Simulation summary

* Ba₂As (No. 139): r2SCAN (remark: without LO-TO splitting) highest Γ-point phonon frequency 139 cm-1
* Rb₂MgI₃Cl (No. 71): r2SCAN (remark: doubtful: the cell and its end members may not have kept one structure) enthalpy of mixing ΔH_mix from the I4/mmm end members Rb₂MgI₄ and Rb₂MgCl₄ -13.51 meV per atom
* Sc₂Hf₂O₇ (No. 227): SevenNet-l3i5 (machine-learned potential) lowest zone-center optical phonon frequency (negative if imaginary) -156.2 cm-1
* In₂Te₃ (No. 11), lattice fixed to that of Sc₂Te₃: SevenNet-0 (machine-learned potential) lowest zone-center optical phonon frequency (negative if imaginary) 17.42 cm-1
* NbWGe₂Si₂ (No. 12): PET-MAD-S 1.6 (machine-learned potential) polycrystalline shear modulus in the Voigt-Reuss-Hill approximation 147.4 GPa, VRH-averaged elastic modulus E 340.3 GPa, Voigt-Reuss-Hill Poisson ratio ν_VRH 0.155, longitudinal wave speed cL in a polycrystal 6.343 km/s, aggregate shear-wave velocity VS 4.054 km/s, Debye temperature from elastic constants 540.7 K
* ScSbNi₂O₆ (No. 146), biaxial ε∥ = -0.5%, (112̄0) plane: EV93 (remark: not the ground state) magnetic moment 0.40 μB/atom
* Rb₄HI₂Cl (No. 65): HSE06 calculated band gap 4.02 eV
* Mn₂C (No. 58): HSE06 (remark: doubtful) volume 11.1 A^3/atom